Computed values

With r²SCAN, we obtain for Ti₅Al₂Sn (I4/mmm) a shear modulus of 70 GPa and a Young's modulus of 175 GPa. With r²SCAN, we obtain for Na₂Ca₂Si₅O₁₃ (P1̄) a lattice thermal conductivity along a at 300 K by the Boltzmann equation in r2SCAN of 2.03 W/(m K), a lattice thermal conductivity along b at 300 K by the Boltzmann equation in r2SCAN of 1.35 W/(m K), a lattice thermal conductivity along c at 300 K by the Boltzmann equation in r2SCAN of 1.96 W/(m K), a free path beyond which half of the heat is carried at 300 K by the Boltzmann equation in r2SCAN of 4.2 nm, a mean lattice thermal conductivity with one isotope of each element at 300 K by the Boltzmann equation in r2SCAN of 1.77 W/(m K) and a share of the heat-carrying phonons' scattering that is by four-phonon collisions at 300 K by the Boltzmann equation in r2SCAN of 16.0 %. With r2SCAN+rVV10, we obtain for Pb₄GeTeS₄ (R3m) a theoretical band gap of 0.67 eV. With G₀W₀@r2SCAN (with r2SCAN's spin-orbit coupling added), we obtain for Ba(N3)Cl (P21/m) a theoretical least direct gap by G0W0 with spin-orbit coupling of 7.22 eV and a theoretical excess of the least direct gap over the band gap by G0W0 with spin-orbit coupling of 0.16 eV. Calculations on Tl₂VF₅ (P4/mmm) with HSE06 with independent particles yield a Abbe number on HSE06's bands of 34.1, an electronic permittivity by independent particles on HSE06's bands of 2.84 and an absorption coefficient at 193 nm on HSE06's bands of 29.00 per μm. Calculations on MgHg₂Te₃ (Cc) with Boltzmann equation in r2SCAN+rVV10 yield a ratio of the best direction's lattice thermal conductivity to the worst's at 300 K by the Boltzmann equation in r2SCAN of 1.25, a lattice thermal conductivity in r2SCAN with dispersion forces at 300 K in the worst direction of 0.402 W/(m K), a mean width of the phonons, as a share of their frequency, at 300 K by the Boltzmann equation in r2SCAN of 7.57 % and a mean lattice thermal conductivity at 300 K by the Boltzmann equation in r2SCAN of 0.44 W/(m K). Calculations on the (001) SrAu₂GeS₄ surface (I222) with r2SCAN+rVV10 yield an ionization potential of 6.06 eV. With r2SCAN+rVV10, we obtain for Cu₇Ag₃ (P4/mmm) a mean ε2 of the transitions between bands from 800 to 2500 nm of 8.9, a mean absorption of a small sphere in water from 700 to 1350 nm of 1.1 μm² per μm³ and a mean absorption of a small sphere in water from 400 to 700 nm of 29.5 μm² per μm³. Calculations on Ga₃SiCN₃ (Pm) with DD-r2SCANH with spin-orbit coupling yield an excess of the least direct gap over the band gap by DD-r2SCANH of 0.00 eV. Calculations on BiSc₃Te₃ (P2₁/m) with r2SCAN+rVV10 yield a bulk modulus of 46 GPa. With r²SCAN, we obtain for Ga₂GeTe (I4̄2d) (remark: without LO-TO splitting) a highest zone-center phonon frequency of 292 cm⁻¹. With r2SCANh, we obtain for Ag₂HgGeSe₄ (I4̄2m) a formation energy of -0.28 eV per atom. Calculations on CsIr₂P₂ (I4/mmm) with r²SCAN yield a density of 8.52 g/cm³, an energy above competing phases of -124 meV/atom and a states at Fermi level of 0.22 per eV per atom. Calculations on ordered Sr₀.₂₅Ca₀.₇₅O (C2/m) (temperature: 300) with HSE06 yield a lattice thermal conductivity along c at 300 K by the Boltzmann equation in HSE06 of 6.34 W/(m K). With HSE06+D3, we obtain for Sc3Ga5O12 (Ia-3d) a theoretical band gap of 5.58 eV. With HSE06, we obtain for Ca₂HgCdSe₄ (I4̄2m) a theoretical least direct gap of 2.16 eV.